First-principles data

formula & space group & method & result \\
\hline
Ta3Se2 & I4/mmm & the Boltzmann equation for a metal (on r2SCAN's electron-phonon coupling, with PBEsol's spin-orbit correction) & r2SCAN electron mean free path at 300 K, including any spin-orbit correction 5.8 nm; phonon-limited electrical resistivity at 300 K 38.44 μΩ cm; r2SCAN square-wire resistivity ρ (w = 8 nm, T = 300 K, any SOC correction included) 37.8 μΩ cm; electron Drude lifetime τ_D at T = 300 K from r2SCAN, with spin–orbit correction if any 8.2 fs; resistivity anisotropy ρ_max/ρ_min (r2SCAN, with any spin-orbit correction) 17.73; lowest principal value of ρ_e-ph at 300 K from r2SCAN with any correction for spin-orbit interaction 26.35 μΩ cm \\
PdP4 & P21/c & phonons alone in r2SCAN, at 300 K & r2SCAN electron mean free path at 300 K, including any spin-orbit correction 2.7 nm; phonon-limited electrical resistivity at 300 K 69.61 μΩ cm \\
BaRh2B2 & I4/mmm & phonons alone in r2SCAN, at 300 K & r2SCAN electron mean free path at 300 K, including any spin-orbit correction 12.5 nm; phonon-limited electrical resistivity at 300 K (r2SCAN, including any spin-orbit correction) 24.94 μΩ cm \\
Zr4BN3 & Pm-3m & phonons alone in r2SCAN, at 300 K & r2SCAN electron mean free path at 300 K, including any spin-orbit correction 6.2 nm; phonon-limited electrical resistivity at 300 K 23.18 μΩ cm \\
Ca2Cu2Ga & Immm & phonons alone in r2SCAN, at 300 K & r2SCAN electron mean free path at 300 K, including any spin-orbit correction 8.9 nm; phonon-limited electrical resistivity at 300 K (r2SCAN, including any spin-orbit correction) 19.28 μΩ cm \\
BaZnSi & P63/mmc & phonons alone in r2SCAN, at 300 K & r2SCAN electron mean free path at 300 K, including any spin-orbit correction 9.9 nm; phonon-limited electrical resistivity at 300 K (r2SCAN, including any spin-orbit correction) 59.70 μΩ cm \\
LaRu2C2 & Fddd & phonons alone in r2SCAN, at 300 K & r2SCAN electron mean free path at 300 K, including any spin-orbit correction 2.4 nm; phonon-limited electrical resistivity at 300 K 78.33 μΩ cm \\
rammelsbergite (NiAs2) & - & phonons alone in r2SCAN, at 300 K & r2SCAN electron mean free path at 300 K, including any spin-orbit correction 12.4 nm; phonon-limited electrical resistivity at 300 K 16.03 μΩ cm \\
Ag2CuSbTe4 & I-42m & the Boltzmann equation for a metal (on r2SCAN's electron-phonon coupling, with PBEsol's spin-orbit correction) & r2SCAN electron mean free path at 300 K, including any spin-orbit correction 5.6 nm; phonon-limited electrical resistivity at 300 K (r2SCAN, including any spin-orbit correction) 135.68 μΩ cm; r2SCAN square-wire resistivity ρ (w = 8 nm, T = 300 K, any SOC correction included) 178.6 μΩ cm; τ_Drude(300 K) 15.6 fs; resistivity anisotropy ρ_max/ρ_min (r2SCAN, with any spin-orbit correction) 1.70; lowest principal value of ρ_e-ph at 300 K from r2SCAN with any correction for spin-orbit interaction 117.00 μΩ cm \\
NaCl-type ScAs & - & phonons alone in r2SCAN, at 300 K & r2SCAN electron mean free path at 300 K, including any spin-orbit correction 30.2 nm; phonon-limited electrical resistivity at 300 K (r2SCAN, including any spin-orbit correction) 18.03 μΩ cm \\
YPd2Al & P63/mmc & phonons alone in r2SCAN, at 300 K & r2SCAN electron mean free path at 300 K, including any spin-orbit correction 7.7 nm; phonon-limited electrical resistivity at 300 K 16.51 μΩ cm \\
V3W5 & P4/mmm & the Boltzmann equation for a metal (on r2SCAN's electron-phonon coupling, with PBEsol's spin-orbit correction) & r2SCAN electron mean free path at 300 K, including any spin-orbit correction 17.0 nm; phonon-limited electrical resistivity at 300 K 5.84 μΩ cm; r2SCAN square-wire resistivity ρ (w = 8 nm, T = 300 K, any SOC correction included) 15.8 μΩ cm; electron Drude lifetime τ_D at T = 300 K from r2SCAN, with spin–orbit correction if any 21.0 fs; resistivity anisotropy ρ_max/ρ_min (r2SCAN, with any spin-orbit correction) 1.78; lowest principal value of ρ_e-ph at 300 K from r2SCAN with any correction for spin-orbit interaction 4.99 μΩ cm \\
AgSnSe2 & R-3m & the Boltzmann equation for a metal (on r2SCAN's electron-phonon coupling, with PBEsol's spin-orbit correction) & r2SCAN electron mean free path at 300 K, including any spin-orbit correction 6.2 nm; phonon-limited electrical resistivity at 300 K (r2SCAN, including any spin-orbit correction) 33.90 μΩ cm; r2SCAN square-wire resistivity ρ (w = 8 nm, T = 300 K, any SOC correction included) 56.8 μΩ cm; τ_Drude(300 K) 6.31 fs; resistivity anisotropy ρ_max/ρ_min (r2SCAN, with any spin-orbit correction) 1.17; lowest principal value of ρ_e-ph at 300 K from r2SCAN with any correction for spin-orbit interaction 32.22 μΩ cm \\
Sc4As3S & Cmmm & phonons alone in r2SCAN, at 300 K & r2SCAN electron mean free path at 300 K, including any spin-orbit correction 13.9 nm; phonon-limited electrical resistivity at 300 K 16.65 μΩ cm \\
IrHgIn3 & Pm-3m & the Boltzmann equation for a metal (on r2SCAN's electron-phonon coupling, with PBEsol's spin-orbit correction) & r2SCAN electron mean free path at 300 K, including any spin-orbit correction 9.2 nm; phonon-limited electrical resistivity at 300 K 60.23 μΩ cm; r2SCAN square-wire resistivity ρ (w = 8 nm, T = 300 K, any SOC correction included) 104.8 μΩ cm; electron Drude lifetime τ_D at T = 300 K from r2SCAN, with spin–orbit correction if any 12.4 fs; resistivity anisotropy ρ_max/ρ_min (r2SCAN, with any spin-orbit correction) 1.00; lowest principal value of ρ_e-ph at 300 K from r2SCAN with any correction for spin-orbit interaction 60.23 μΩ cm \\
Sc3AlB4 & Pmmm & phonons alone in r2SCAN, at 300 K & r2SCAN electron mean free path at 300 K, including any spin-orbit correction 12.4 nm; phonon-limited electrical resistivity at 300 K 15.96 μΩ cm \\
Ti5Al2C3 MAX phase & - & phonons alone in r2SCAN, at 300 K & r2SCAN electron mean free path at 300 K, including any spin-orbit correction 12.4 nm; phonon-limited electrical resistivity at 300 K (r2SCAN, including any spin-orbit correction) 15.78 μΩ cm \\
Li3YMg4 & P4/mmm & phonons alone in r2SCAN, at 300 K & r2SCAN electron mean free path at 300 K, including any spin-orbit correction 9.0 nm; phonon-limited electrical resistivity at 300 K (r2SCAN, including any spin-orbit correction) 16.47 μΩ cm \\
Y2Th & R-3m & the Boltzmann equation for a metal (on r2SCAN's electron-phonon coupling, with PBEsol's spin-orbit correction) & r2SCAN electron mean free path at 300 K, including any spin-orbit correction 3.6 nm; phonon-limited electrical resistivity at 300 K (r2SCAN, including any spin-orbit correction) 42.39 μΩ cm; r2SCAN square-wire resistivity ρ (w = 8 nm, T = 300 K, any SOC correction included) 52.9 μΩ cm; electron Drude lifetime τ_D at T = 300 K from r2SCAN, with spin–orbit correction if any 7.9 fs; resistivity anisotropy ρ_max/ρ_min 1.40; minimum eigenvalue of the electron-phonon resistivity tensor ρ_e-ph at 300 K 38.36 μΩ cm \\
LaPd2In & P63/mmc & phonons alone in r2SCAN, at 300 K & r2SCAN electron mean free path at 300 K, including any spin-orbit correction 7.3 nm; phonon-limited electrical resistivity at 300 K (r2SCAN, including any spin-orbit correction) 20.04 μΩ cm \\
Sc3PtZn2 & P-3m1 & the Boltzmann equation for a metal (on r2SCAN's electron-phonon coupling, with PBEsol's spin-orbit correction) & r2SCAN electron mean free path at 300 K, including any spin-orbit correction 3.1 nm; phonon-limited electrical resistivity at 300 K (r2SCAN, including any spin-orbit correction) 50.16 μΩ cm; r2SCAN square-wire resistivity ρ (w = 8 nm, T = 300 K, any SOC correction included) 61.8 μΩ cm; electron Drude lifetime τ_D at T = 300 K from r2SCAN, with spin–orbit correction if any 6.6 fs; resistivity anisotropy ρ_max/ρ_min (r2SCAN, with any spin-orbit correction) 1.39; lowest principal value of ρ_e-ph at 300 K from r2SCAN with any correction for spin-orbit interaction 45.46 μΩ cm \\
Y5Zr3N8 & R-3m & phonons alone in r2SCAN, at 300 K & r2SCAN electron mean free path at 300 K, including any spin-orbit correction 9.9 nm; phonon-limited electrical resistivity at 300 K (r2SCAN, including any spin-orbit correction) 14.99 μΩ cm \\
ReIr & P-6m2 & the Boltzmann equation for a metal (on r2SCAN's electron-phonon coupling, with PBEsol's spin-orbit correction) & r2SCAN electron mean free path at 300 K, including any spin-orbit correction 6.8 nm; phonon-limited electrical resistivity at 300 K (r2SCAN, including any spin-orbit correction) 10.03 μΩ cm; r2SCAN square-wire resistivity ρ (w = 8 nm, T = 300 K, any SOC correction included) 13.1 μΩ cm; electron Drude lifetime τ_D at T = 300 K from r2SCAN, with spin–orbit correction if any 9.1 fs; resistivity anisotropy ρ_max/ρ_min 1.14; minimum eigenvalue of the electron-phonon resistivity tensor ρ_e-ph at 300 K 9.18 μΩ cm \\
Sc5Se6 & C2/m & phonons alone in r2SCAN, at 300 K & r2SCAN electron mean free path at 300 K, including any spin-orbit correction 5.5 nm; phonon-limited electrical resistivity at 300 K (r2SCAN, including any spin-orbit correction) 37.46 μΩ cm \\